Computed values

| formula | method | remark | result |
|---|---|---|---|
| CH3CNC + O → CH2CNC + OH reaction with all species adsorbed on Ru(10-15) | harmonic transition-state theory on rev-vdW-DF2 | this method missed its lab check on barriers | log10 of the forward rate constant in site⁻¹ s⁻¹ at 200 °C and unit coverages -3.3; log10 of the forward rate constant in site⁻¹ s⁻¹ at 300 °C and unit coverages -0.5; log10 of the forward rate constant in site⁻¹ s⁻¹ at 400 °C and unit coverages 1.5; 300 °C reverse rate constant per site at unit coverages, log10(k/s⁻¹) 2.5 |
| Al(CH3)Br* → AlBr* + CH3* on Mo(111) | harmonic transition-state theory on RPBE//rev-vdW-DF2 | - | log10 of the forward rate coefficient in s⁻¹ at 200 °C 10.0; log10 of the forward rate coefficient in s⁻¹ at 300 °C 10.6; log10 of the forward rate coefficient in s⁻¹ at 400 °C 11.0; 300 °C reverse rate constant per site at unit coverages, log10(k/s⁻¹) 10.4 |
| the reaction Al(CH3)BrCl* → AlBrCl* + CH3* on Al-terminated γ-TiAl(110) | harmonic transition-state theory on RPBE//rev-vdW-DF2 | - | log10 of the forward rate coefficient in s⁻¹ at 200 °C 8.2; log10 of the forward rate coefficient in s⁻¹ at 300 °C 8.9; log10 of the forward rate coefficient in s⁻¹ at 400 °C 9.4; 300 °C reverse rate constant per site at unit coverages, log10(k/s⁻¹) 9.9; log10 of the reaction probability per incident gas molecule at 300 °C -0.7 |
| the reaction SiH(CH3)2* → SiHCH3* + CH3* on Cu(111) | harmonic transition-state theory on r²SCAN+rVV10//rev-vdW-DF2 | the same calculation in rev-vdW-DF2 missed its lab check on barriers | log10 of the forward rate coefficient in s⁻¹ at 200 °C 0.2; log10 of the forward rate coefficient in s⁻¹ at 300 °C 2.3; log10 of the forward rate coefficient in s⁻¹ at 400 °C 3.8; 300 °C reverse rate constant per site at unit coverages, log10(k/s⁻¹) 8.1 |